Computed values

At the M05-2X level, InSbSSe2 [P3m1] (+1% uniaxial strain along [11-20], other dimensions held) shows a calculated band gap of 2.80 eV.